Computed values

NbRu₅RhAl₅ (I4̄m2, No. 119) / r2SCAN meta-GGA / ΔEf: -0.82 eV per atom
K₂NaNF₆ (Fm3̄m, No. 225) / r2SCAN+D3(BJ) / ΔEf: -1.76 eV per atom
Ti2Fe2Rh2AlGa (P-4m2) / MACE-MPA-0 (machine-learned potential) / ΔEf: -0.67 eV per atom
IrRu₄Ni₃ (P2/m, No. 10) / r2SCAN meta-GGA / ΔEf: 0.15 eV per atom
Ni₂AuCuIn₈ (P422, No. 89) / rVV10 (remark: doubtful: it includes the strain energy of another functional's geometry) / ΔEf: -0.05 eV per atom
Ir2PtNi (Cmcm) / DFT (PBEsol) / ΔEf: 0.10 eV per atom
Mn3Cu2IrSi6 (C2/m) / SevenNet-0 (machine-learned potential) / ΔEf: -0.24 eV per atom
Mg2InBi5 (I4/mmm) / HSE06 hybrid DFT / ΔEf: 0.03 eV per atom
VSiC₂ (R3m, No. 160) / PET-OMat-S (machine-learned potential) / ΔEf: 0.07 eV per atom
Na3BrI2 (Cm), P1 order / DFT (PBEsol) / ΔEf: -1.41 eV per atom
Ba₂MnNbO₆ (Fm3̄m, No. 225), FM state / DFT (PBEsol) / ΔEf: -2.75 eV per atom
BaInP (P6₃/mmc, No. 194) / DFT (PBEsol) / ΔEf: -0.55 eV per atom
Co₅WSi₄ (P4/mmm, No. 123) / r2SCAN+rVV10 / ΔEf: -0.33 eV per atom
YSc₂P₃ (I4/mmm, No. 139) / r2SCAN meta-GGA / ΔEf: -1.72 eV per atom
ordered Zr₀.₇₅Ti₀.₂₅Sb (P6̄m2, No. 187), P6̄m2 site ordering, fraction of unlike pairs = 50% / MACE-MPA-0 (machine-learned potential) / ΔEf: -0.60 eV per atom
FeAuBi₄ (P2/m, No. 10) / DFT (PBEsol) / ΔEf: 0.11 eV per atom
ZnHg₆Te₇ (R3m, No. 160) / PET-OMAD-S (machine-learned potential) / ΔEf: -0.16 eV per atom
Ta₂NiMo₆ (C2/m, No. 12) / HSE06 hybrid DFT / ΔEf: 0.07 eV per atom
PdSe (P6₃mc, No. 186) / vdW-DF3-opt2 / ΔEf: -0.04 eV per atom
MgCu₂HfTe₄ (I4̄2m, No. 121) / WC / ΔEf: -0.25 eV per atom
CoPdTi2 (Pm) / DFT (PBEsol) / ΔEf: -0.42 eV per atom
HfFePd₆ (P4/mmm, No. 123) / DFT (PBEsol) (remark: not the ground state) / ΔEf: -0.48 eV per atom
LaLuAl2O6 (P4/mmm) / DFT (PBEsol) / ΔEf: -3.33 eV per atom
SrMgLiSi₂ (P4₂/mmc, No. 131) / DFT (PBEsol) / ΔEf: -0.38 eV per atom
Au₃PSe₄ (Pmn2₁, No. 31) / AM05 / ΔEf: 0.15 eV per atom
Ir₂BiAsS₂ (P2₁, No. 4) / PET-OMat-S (machine-learned potential) / ΔEf: -0.34 eV per atom
Ni₃AgCu₂In₂ (R3m, No. 160) / r2SCAN+rVV10 (remark: doubtful: it includes the strain energy of another functional's geometry) / ΔEf: 0.03 eV per atom
PbSnGePAs (P1, No. 1) / optB86b-vdW / ΔEf: 0.03 eV per atom
Cs₂InI₅ (P4/mmm, No. 123) / PET-OMat-S (machine-learned potential) / ΔEf: -1.17 eV per atom
W₃Au (Pm3̄n, No. 223) / PET-OMat-S (machine-learned potential) / ΔEf: 0.35 eV per atom
LaLi₃Al₂ (P6/mmm, No. 191) / PET-MAD-S 1.6 (machine-learned potential) / ΔEf: -0.15 eV per atom
Rh2Cu3 (R-3m) / PET-OMat-S (machine-learned potential) / ΔEf: 0.04 eV per atom